Sc2GaAlN4 (space group Imm2), uniaxial [010] strain of +1.5%, laterally clamped / DFT-PBEsol / hole mass (harmonic mean over directions): 0.321 m_e / energy relative to the unstrained cell: 2.374 meV/atom / uniaxial stress, positive in tension: 5.041 GPa
CuGaCl4 (space group Cmmm), at 6 gigapascals / rev-vdW-DF2 (remark: doubtful: the gap is so narrow that the bands may be inverted) / hole mass (harmonic mean over directions): 1.942 m_e
ScInAlN3 (space group Imm2), uniaxial [001] strain of +2.4%, laterally clamped / AM05 / hole mass (harmonic mean over directions): 0.470 m_e
Cs2ZnBr4 (space group Pnma), uniaxial [010] strain of +1.5%, laterally clamped / DFT (r2SCAN) / hole mass (harmonic mean over directions): 1.197 m_e
ordered SnSe0.75S1.25 (space group Cm), +0.75% (001) biaxial strain / PBE+D3(BJ) / hole mass (harmonic mean over directions): 0.696 m_e / energy relative to the unstrained cell: 1.039 meV/atom / mean in-plane stress, positive in tension: 0.953 GPa
MgSiO3 (space group C2/m), +2.25% uniaxial strain along [010] / r2SCAN+D3(BJ)-ATM / hole mass (harmonic mean over directions): 2.474 m_e / energy relative to the unstrained cell: 5.246 meV/atom / uniaxial stress, positive in tension: 7.449 GPa
ordered PbS0.25Se0.75 (space group Pmm2) / DFT (LDA) (remark: doubtful: the gap is so narrow that the bands may be inverted) / hole mass (harmonic mean over directions): 0.112 m_e
ZnSnBr6, two-dimensional (2D) nanosheet / LDA+U / hole mass (harmonic mean over directions): 0.695 m_e
6H-ZnS / GLLB-SC / hole mass (harmonic mean over directions): 0.446 m_e [lab value: ZnS (phase not stated): hole mass = 0.59 m_e]
SrCd4S5 (space group R-3m), at 3 gigapascals / DFT-PBEsol (remark: doubtful) / hole mass (harmonic mean over directions): 0.487 m_e
HfSn2SiO8 (space group C2/m) / SCAN / hole mass (harmonic mean over directions): 1.693 m_e
Si2GeO6 (space group C222) / DFT-PBE (remark: doubtful) / hole mass (harmonic mean over directions): 2.857 m_e